Al₂O₃ glass, reaction Al-O + NH3 → Al-NH2 + H-O of one molecule with one Al-O bond, attack on Al bonded to 4 O, cleaving one typical 1.77 Å bond to O that links 3 Al, at 115° and 118° to that bond / transition-state theory on r2SCAN+rVV10 (remark: not checked against measurements; a learned potential made the glass; other bonds change too; may be several orders of magnitude too high; the search is unsure in glasses with a metal; rough, as the saddle's unstable mode wasn't resolved; the attacked bond doesn't fully break; a higher saddle may lie on the way; no tunnelling or back reaction) / log10 of the number of reactions per bond per second at 25 °C when equilibrated with the gas at 1 bar: -38.4
layered Ruddlesden-Popper perovskite Sr₂TiO₄, (001) film clamped to the lattice of LaNiO3, space group I4/mmm, the ideal Ruddlesden-Popper cell's axes a ≤ b / PBEsol (remark: the same calculation in PBEsol on the r2SCAN+rVV10 structure missed its lab check) / ε∞,aa: 5.19 / bb component of the electronic dielectric tensor: 5.19 / ε^∞_cc: 4.80
a-InGaZnO₄ (low density, 4.75 g/cc), O atom (bonded to 2 In and 2 Zn; to 1 In and 2 Zn without the defect; 3.78 Å from the defect) at interstitial H (charge -1; as a hydroxyl; nearest metals Ga at 2.5 Å, Zn at 2.7 Å, In at 2.8 Å, In at 3.1 Å and In at 3.1 Å) / LAK on r2SCAN geometries (remark: such values missed their lab check; a learned potential made the glass; metals trap two of the electrons, and in HSE06 such forms are almost never as stable as charge +1; includes a lasting rearrangement of the glass) / ¹⁷O quadrupole coupling constant (C_Q): -1.12 MHz
H-terminated Si₀.₅Ge₀.₅(100)-(2×1) (one H per dimer atom), surface Si atom (bonded to Si and 2 Ge, and to O of the adsorbate; 2.6 Å below the adsorbate-free surface's top heavy atom) beside reacted MoO2Cl2 (split into Cl2HMoO (with H from the slab, on Ge) and O (on Si)), adsorbed at an areal density of 0.82/nm² / r2SCAN on r2SCAN+rVV10 geometries (remark: one random arrangement of the alloy; other products may be lower) / Si Bader charge (ground state): 1.12 e / final-state Bader charge of Si, including the core-hole charge: 0.20 e
Al₂O₃ (amorphous) between the (111) faces of two platinum electrodes, Al atom (bonded to 3 O at 1.74 to 1.83 Å and 1 Pt at 2.46 Å; 2.3 Å into the amorphous Al2O3 from the electrode's outer plane) in a stack / LAK ΔSCF on r2SCAN geometries (remark: atoms' shifts narrowly missed their lab check; one small model of the interface; the oxide's binding energies are probably too high) / EB(Al 2p) relative to EF, calibrated to one measured peak: 73.41 eV
N on O's site in amorphous Ga-Zn oxide (Ga:Zn = 1:5), at an O site originally bonded to Ga at 1.80 Å, Ga at 1.82 Å, Zn at 1.96 Å / r²SCAN (remark: a learned potential made the glass; not checked against measurements, and a related check on crystals missed; one site in one model; includes a lasting rearrangement of the glass) / charge-state transition level (-/+) referenced to the VBM: 0.46 eV
H loss from SiH₂CH₃* to give SiHCH₃* and H* on Si-terminated C49-TiSi₂(021) (a axis shortest, b axis longest) / r2SCAN+rVV10//rev-vdW-DF2 (remark: not checked against measurements) / ΔE of reaction with adsorbates at infinite separation: -0.20 eV
cobalt metal (Fm-3m), Fᵢ migration, FM order, HF/H₂ atmosphere with 1 bar of each gas, extrapolated from the dilute limit with compound formation suppressed / PBEsol + harmonic transition-state theory on rescaled RPBE geometries and vibrations (remark: not checked against measurements) / log10 permeability in atoms/(m·s) at 100 °C: -48.0 / log10 permeability in atoms/(m·s) at 400 °C: -18.6 / log10 permeability in atoms/(m·s) at 800 °C: -4.9
reaction Ti(N(CH3)2)2* + H* → Ti(N(CH3)2)* + HN(CH3)2* on Al-terminated γ-TiAl(110) / harmonic transition-state theory on optB88-vdW//rev-vdW-DF2 (remark: the same calculation in rev-vdW-DF2 missed its lab check on barriers; the saddle is only one stage's, and another may be higher; DFT didn't follow the whole path) / log10 of the forward reaction rate per site in s⁻¹ at unit coverages and 200 °C: -4.5 / log10 of the forward reaction rate per site in s⁻¹ at unit coverages and 300 °C: -1.2 / log10 of the forward reaction rate per site in s⁻¹ at unit coverages and 400 °C: 1.1 / log10 of the reverse rate coefficient in s⁻¹ per surface site at 300 °C, for unit coverages of the reacting species: 10.0
gas-phase dissociative ionization e⁻ + AlMe2(NEtMe) → AlMe2⁺ + NEtMe + 2 e⁻ / ωB97M-V//ωB97X-D3(BJ) (remark: not checked against measurements) / Eth (thermochemical, 0 K): 10.11 eV
a-InGaZnO (In:Ga:Zn = 1:1:2), O atom (bonded to 1 In, 1 Ga and 1 Zn; to 1 In, 1 Ga and 2 Zn without the defect; 3.14 Å from the defect) at interstitial H (charge +1; as a hydroxyl; nearest metals Zn at 2.2 Å, Zn at 2.5 Å, Zn at 2.5 Å, In at 2.7 Å and Zn at 3.1 Å) / r²SCAN (remark: such values missed their lab check; a learned potential made the glass) / ¹⁷O quadrupole coupling constant (C_Q): 4.00 MHz / ηQ: 0.25
splitting of cyclo[CH₂CH₂CHCHCH] into cyclopentadiene and atomic hydrogen on nickel (111) (all species adsorbed) / rev-vdW-DF2 (remark: not checked against measurements) / ΔE of reaction with adsorbates at infinite separation: -0.30 eV
a-InGaZnO (In:Ga:Zn = 2:2:1), Ga atom (bonded to 5 O at 1.84 to 2.31 Å), defect-free, melt-quenched sample 3 / r²SCAN (remark: such values missed their lab check; a learned potential made the glass) / nuclear quadrupole coupling constant C_Q of ⁷¹Ga: -23.6 MHz / ηQ: 0.23
(Ta_MoV_Se) pair in suspended monolayer 2H-MoSe₂ / HSE06 (remark: depends on the cell's size; the carrier is lower when delocalised; such values missed their lab check) / charge-state transition level (0/+) referenced to the VBM: -0.30 eV / charge-state transition level (0/+) under the CBM: 2.28 eV / vacuum-aligned ε(+1/0): -6.02 eV
dissociative electron attachment to gas-phase Sn(SiH₃)₂ producing Sn(SiH₃)⁻ and SiH₃ / r2SCAN-D4//ωB97X-D3(BJ) (remark: not checked against measurements) / Eth (thermochemical, 0 K): 0.37 eV
wurtzite Al₀.₆₇Sc₀.₃₃N containing 16.7 at.% gadolinium relative to total cations, zero pressure, one Al₂₄Sc₁₆Gd₈N₄₈ SQS / r2SCAN+rVV10 / static dielectric constant in the c-plane, strain-clamped: 10.88 / static relative permittivity εr along c at constant strain: 15.40
an O vacancy in amorphous In-Ga-Zn oxide (In:Ga:Zn = 2:3:1), Fermi level at the conduction band minimum, against ½O2 / HSE06 (relaxed in HSE06) (remark: a learned potential made the glass; not checked against measurements) / SD over samples of the formation energy at the ground-state site, q = +2: 0.20 eV / SD over samples of the formation energy at the ground-state site, q = 0: 0.14 eV
wurtzite AlN containing 45.8 at.% scandium relative to total cations, zero pressure, one Al₂₆Sc₂₂N₄₈ SQS / r2SCAN+rVV10 / mean Z*⊥(Al), perpendicular to c: 2.67 e / average Born effective charge of Al, ∥ c: 2.84 e / mean Z*⊥(Sc), perpendicular to c: 3.04 e / average Born effective charge of Sc, ∥ c: 3.25 e / mean Z*⊥(N), perpendicular to c: -2.84 e / average Born effective charge of N, ∥ c: -3.03 e
dissociation of adsorbed CH₃CH₂CH₃ into CH₃CH₂CH₂* and H* on Si-terminated t-MoSi₂(112) (tetragonal) / harmonic transition-state theory on RPBE//rev-vdW-DF2 / log10 of the reverse rate coefficient in s⁻¹ per surface site at 300 °C, for unit coverages of the reacting species: -5.5 / log10 of the reactive sticking coefficient at 300 °C: -18.1
single oxygen vacancy with an added NH unit near the amorphous Al₂O₃/amorphous InGaZnO₄ heterointerface, distance from interface 1 into the amorphous InGaZnO₄: 0.2 Å / HSE06 (remark: one site in one model; the passivant doesn't stay bonded at the defect; this method missed its lab check) / isotropic N-14 hyperfine coupling constant of the atom with the largest spin density, charge state +3: 34.7 MHz
the reaction SiCl2F* → SiCl2* + F* on Ni-terminated δ-Ni2Si(100) (axes b < a < c) / harmonic transition-state theory on optB88-vdW//rev-vdW-DF2 (remark: the same calculation in rev-vdW-DF2 missed its lab check on barriers) / log10 k_fwd (s⁻¹) at 200 °C: 0.8 / log10 k_fwd (s⁻¹) at 300 °C: 2.9 / log10 k_fwd (s⁻¹) at 400 °C: 4.4 / log10 of the reverse rate coefficient in s⁻¹ per surface site at 300 °C, for unit coverages of the reacting species: 8.5
rutile TiO2 with 2 Y for Ti and 1 O vacancy in 8 formula units, lowest arrangement found, stress-free, space group Imm2, the ideal rutile cell's axes a ≤ b, single domain at 0 K and fixed strain / PBEsol (remark: the same calculation in r2SCAN+rVV10 missed its lab check; undoped rutile TiO2 comes out much too soft) / smallest principal static dielectric constant εs,min: 14.1 / intermediate principal static dielectric constant: 45.4 / maximum static dielectric eigenvalue ε_max: 46.4
(110) surface of niobium carrying 7.3 F per nm² on the terrace, etch step *NbF3 + *F → NbF4(g) (the Nb is an adatom, and takes F from the terrace), 1.23 nm² surface cell / RPBE//r2SCAN+rVV10 (remark: not checked against measurements; the saddle may be that of another motion) / forward activation energy: 0.26 eV / transition-state energy relative to the adsorbed products: 0.33 eV
gas-phase bond fission of SnF₂(OH) yielding SnF(OH) + F / r2SCAN-D4//ωB97X-D3(BJ) (remark: not checked against measurements) / bond dissociation energy (BDE) at 0 K: 2.90 eV